{"compound": "Na4CoCr3O8", "space_group": "C2/m", "method": "HSE06 hybrid DFT", "largest sphere-integrated Cr moment magnitude [μ_B]": 2.47}
{"compound": "RbTlGeO3", "space_group": "P-1", "method": "r2SCAN meta-GGA", "average volume per atom [Å³ per atom]": 20.5}
{"compound": "K₃Os(SO₂)(CN)₄·H₂O", "space_group": "P1̄, No. 2", "method": "r2SCAN+rVV10", "bulk modulus K [GPa]": 31}
{"compound": "Li2HPO3·H2O", "space_group": "P21/c", "method": "r2SCAN+rVV10 shifted to the HSE06 gap", "optical absorption edge at 1 μm⁻¹ (direct transitions only) [eV]": 8.24, "calculated E_onset − Eg [eV]": 0.32, "optical absorption edge at 10 μm⁻¹ (direct transitions only) [eV]": 8.62, "optical absorption coefficient for vertical transitions at a wavelength of 589 nm [per μm]": 0.00, "ideal solar cell efficiency η (thickness L = 0.5 μm, direct absorption) [%]": 0.0}
{"compound": "K₂TcOCl₅", "space_group": "Pnma, No. 62", "method": "r2SCAN+rVV10", "ΔE(VB1–VB2) [eV]": 0.00}
{"compound": "HfPd2Au2", "space_group": "C2/m", "method": "r2SCAN meta-GGA", "5d-projected electron count per Hf site in the occupied bands": 2.9, "occupied Hf 5d band center relative to the Fermi level [eV]": -3.05, "4d-projected electron count per Pd site in the occupied bands": 9.3, "occupied Pd 4d band center relative to the Fermi level [eV]": -2.85, "5d-projected electron count per Au site in the occupied bands": 9.6, "occupied Au 5d band center relative to the Fermi level [eV]": -4.80}
{"compound": "MgZr2Cu2", "space_group": "P42/mnm", "method": "r2SCAN meta-GGA", "shear modulus of elasticity [GPa]": 40.1, "Young modulus [GPa]": 107, "Poisson coefficient": 0.33, "mass density [g/cm3]": 6.18, "bulk modulus [GPa]": 106, "universal anisotropy factor AU": 0.24}
{"compound": "K3Ce2AcS6", "space_group": "C2/m", "method": "r2SCAN+rVV10", "average QTAIM atomic volume of K [Å3]": 21.5, "average QTAIM atomic volume of Ce [Å3]": 20.8, "average QTAIM atomic volume of Ac [Å3]": 24.9, "average QTAIM atomic volume of S [Å3]": 35.9}
{"compound": "Sr2Ni2Au", "space_group": "Immm", "method": "r2SCAN meta-GGA", "average QTAIM atomic volume of Sr [Å3]": 19.3, "average QTAIM atomic volume of Ni [Å3]": 20.4, "average QTAIM atomic volume of Au [Å3]": 29.3}
{"compound": "titanium niobium nitride (Ti₃NbN)", "space_group": "Pm3̄m, No. 221", "method": "r2SCAN meta-GGA", "Vzz(Ti) [×10²¹ V/m²]": -6.39, "EFG asymmetry parameter η at the Ti site": 0.00, "magnitude of the Ti quadrupole coupling constant [MHz]": 38.2, "Ti NQR frequency ν_NQR (highest line) [MHz]": 8.18, "Vzz(Nb) [×10²¹ V/m²]": 0.00, "Vzz(N) [×10²¹ V/m²]": 0.00}
{"compound": "Ca2NiIr3", "space_group": "R-3m", "method": "r2SCAN meta-GGA", "DOS at EF [per eV per atom]": 0.56}
{"compound": "C2Br2F4", "space_group": "P21/c", "method": "r2SCAN+rVV10", "ΔEf [eV/atom]": -1.13}
{"compound": "CrF3", "space_group": "P4/mbm", "method": "r2SCAN+U", "splitting between the top valence band and the next same-spin band [eV]": 0.00}
{"compound": "scandium ruthenium indium silicide (Sc₂Ru₅InSi₂)", "space_group": "P4/mbm, No. 127", "method": "r2SCAN meta-GGA", "Vzz(Sc) [×10²¹ V/m²]": -2.35, "EFG asymmetry parameter η at the Sc site": 0.53, "magnitude of the Sc quadrupole coupling constant [MHz]": 12.5, "Sc NQR frequency ν_NQR (highest line) [MHz]": 2.61, "Vzz(In) [×10²¹ V/m²]": 5.05, "EFG asymmetry parameter η at the In site": 0.00}
{"compound": "lithium zinc iodide (Li₆ZnI₈)", "space_group": "Fm3̄m, No. 225", "method": "r2SCAN+rVV10", "shortest Zn–I bond length [Å]": 2.87, "shortest Li–I bond length [Å]": 2.96}
{"compound": "ZrTi₂Ni₂Pd₂As₄", "space_group": "Pm, No. 6", "method": "r2SCAN meta-GGA", "C44 [GPa]": 70.9, "C55 [GPa]": 59.6, "C66 [GPa]": 70.4, "C15 [GPa]": 3.6, "C25 [GPa]": 0.1, "C35 [GPa]": 3.9}